Simulation summary

a free-standing (001) film of 6 cation layers cut from antipolar orthorhombic (Pbca) HfO2, indexed on a 10.0 × 5.2 × 5.0 Å cell, bare, doped with 1 Si for Hf per 52 Å² cell, dopants in the second cation layer
functional: r²SCAN+rVV10
remark: this method missed its lab check; includes a lasting rearrangement of the host
segregation energy from the film's middle (negative if favorable): -1.604 eV per Si